DFT results

CaZr$_{4}$Zn$_{5}$(110) (#123), 9.5 Å film by r²SCAN+SOC -> density of states within about 0.2 eV of the Fermi level 0.753 states/eV per atom
LuIrSn (P-62m), (10-10) surface, 6.4 Å film by BEEF-vdW -> density of states within about 0.2 eV of the Fermi level 0.888 states/eV per atom
TaNiP(010) (#62), 5.3 Å film by r²SCAN+rVV10 -> density of states within about 0.2 eV of the Fermi level 0.760 states/eV per atom
BaMg$_{5}$Pt$_{2}$(010) (#71), 12.2 Å film by v2-sregTM -> density of states within about 0.2 eV of the Fermi level 0.564 states/eV per atom